{"formula": "(10-10)-oriented LaCl3 surface", "case": "reaction La* + 3 Cl* + Hacac(g) → La vacancy + LaCl2(acac)(g) + HCl(g) at a top La atom (originally bonded to 8 Cl), lateral cell area of 1.96 nm²", "xc": "r2SCAN+rVV10", "remark": "this method missed its lab check on which materials etch", "overall reaction energy per atom removed [eV]": 4.32}
{"formula": "F-terminated α-Al2O3(0001) (15.3 F/nm²)", "case": "reaction Al* + 3 F* + 2 SiH4(g) → Al vacancy + AlH2F(g) + 2 SiH3F(g) at a top Al atom (originally bonded to 3 O and 3 F), lateral cell area of 1.37 nm²", "xc": "r2SCAN+rVV10", "remark": "this method missed its lab check on which materials etch", "overall reaction energy per atom removed [eV]": 6.01}
{"formula": "(10-14)-oriented NiCl2 surface", "case": "reaction Ni* + 2 Cl* + 2 C2H6(g) → Ni vacancy + Ni(C2H5)2(g) + 2 HCl(g) at a top Ni atom (originally bonded to 5 Cl), lateral cell area of 1.44 nm²", "xc": "rev-vdW-DF2//r2SCAN+rVV10", "remark": "r2SCAN+rVV10 missed its lab check on which materials etch; its electronic state is in doubt", "overall reaction energy per atom removed [eV]": 5.13}
{"formula": "AlF3 bulk", "sg": "R-3c", "case": "etch reaction AlF3(s) + HCOOH(g) → AlF2(HCOO)(g) + HF(g)", "xc": "HSE06-D3(BJ)//r2SCAN+rVV10", "remark": "only r2SCAN+rVV10 has a lab check's verdict", "overall reaction energy per atom removed [eV]": 2.79}
{"formula": "ZrF4 bulk", "sg": "C2/c", "case": "etch reaction ZrF4(s) + NH3(g) → ZrF3(NH2)(g) + HF(g)", "xc": "ωB97M-V//r2SCAN+rVV10", "remark": "only r2SCAN+rVV10 has a lab check's verdict", "overall reaction energy per atom removed [eV]": 3.84}
{"formula": "(001)-oriented SnF4 surface", "case": "reaction Sn* + 4 F* + 4 Hhfac(g) → Sn vacancy + Sn(hfac)4(g) + 4 HF(g) at a top Sn atom (originally bonded to 6 F), lateral cell area of 1.65 nm²", "xc": "r2SCAN+rVV10", "remark": "this method missed its lab check on which materials etch", "overall reaction energy per atom removed [eV]": 4.12}
{"formula": "fluorinated (111) surface of cubic bixbyite In2O3, 3.4 F atoms/nm²", "case": "reaction In* + 3 F* + 3 Sn(acac)2(g) → In vacancy + In(acac)3(g) + 3 SnF(acac)(g) at a top In atom (originally bonded to 3 O and 3 F), lateral cell area of 1.78 nm²", "xc": "r2SCAN+rVV10", "remark": "this method missed its lab check on which materials etch", "overall reaction energy per atom removed [eV]": 4.28}
{"formula": "fluorinated β-Ga2O3(010), with 11.6 F per nm²", "case": "reaction Ga* + 3 F* + 2 CH3SH(g) → Ga vacancy + GaF(SCH3)2(g) + 2 HF(g) at a top Ga atom (originally bonded to 3 F and 2 O), 1.37 nm² cell", "xc": "ωB97M-V//r2SCAN+rVV10", "remark": "r2SCAN+rVV10 missed its lab check on which materials etch; the surface is metastable, as it has a lower form", "overall reaction energy per atom removed [eV]": 4.52}
{"formula": "a-HfO2 with 6.7 F/nm²", "case": "reaction Hf* + 4 F* + Sn(acac)2(g) → Hf vacancy + HfF3(acac)(g) + SnF(acac)(g) at a top Hf atom (originally bonded to 5 F and 1 O), lateral cell area of 1.19 nm²", "xc": "ωB97M-V//r2SCAN+rVV10", "remark": "r2SCAN+rVV10 missed its lab check on which materials etch; one patch of a glass that a learned potential made; the surface is metastable, as it has a lower form", "overall reaction energy per atom removed [eV]": 3.96}
{"formula": "beta-ZrF4 (100)", "case": "reaction Zr* + 4 F* + 4 Hhfac(g) → Zr vacancy + Zr(hfac)4(g) + 4 HF(g) at a top Zr atom (originally bonded to 6 F), lateral cell area of 1.54 nm²", "xc": "HSE06-D3(BJ)//r2SCAN+rVV10", "remark": "r2SCAN+rVV10 missed its lab check on which materials etch", "overall reaction energy per atom removed [eV]": 2.69}
{"formula": "GaF3(01-12) at its fivefold site", "case": "reaction Ga* + 3 F* + 2 H(Me2amd)(g) → Ga vacancy + GaF(Me2amd)2(g) + 2 HF(g) (Me2amd = N,N'-dimethylacetamidinate) at a top Ga atom (originally bonded to 5 F), 2.01 nm² cell", "xc": "ωB97M-V//r2SCAN+rVV10", "remark": "r2SCAN+rVV10 missed its lab check on which materials etch", "overall reaction energy per atom removed [eV]": 4.10}
{"formula": "bulk HfF4", "sg": "C2/c", "case": "etch reaction HfF4(s) + H2(g) → HfHF3(g) + HF(g)", "xc": "RPBE//r2SCAN+rVV10", "remark": "only r2SCAN+rVV10 has a lab check's verdict", "overall reaction energy per atom removed [eV]": 2.47}
{"formula": "(100) surface of δ-ZnCl2", "case": "reaction Zn* + 2 Cl* + 2 PMe3(g) → Zn vacancy + ZnCl2(PMe3)2(g) at a top Zn atom (originally bonded to 4 Cl), lateral cell area of 1.82 nm²", "xc": "r2SCAN+rVV10", "remark": "not checked against measurements", "overall reaction energy per atom removed [eV]": 0.32}
{"formula": "(0001)-oriented LaF3 surface", "case": "reaction La* + 3 F* + 2 NMe3(g) → La vacancy + LaF3(NMe3)2(g) at a top La atom (originally bonded to 9 F), lateral cell area of 1.33 nm²", "xc": "r2SCAN+rVV10", "remark": "not checked against measurements", "overall reaction energy per atom removed [eV]": 4.22}
{"formula": "clean bixbyite Y2O3(111)", "case": "reaction Y* + 3 Hacac(g) → Y vacancy holding 3 H + Y(acac)3(g) at a top Y atom (originally bonded to 5 O), lateral cell area of 1.94 nm²", "xc": "RPBE//r2SCAN+rVV10", "remark": "r2SCAN+rVV10 missed its lab check on which materials etch", "overall reaction energy per atom removed [eV]": -1.55}
{"formula": "NiF2 bulk", "sg": "P42/mnm", "case": "etch reaction NiF2(s) + 2 HCl(g) → NiCl2(g) + 2 HF(g)", "xc": "r2SCAN+rVV10", "overall reaction energy per atom removed [eV]": 2.39}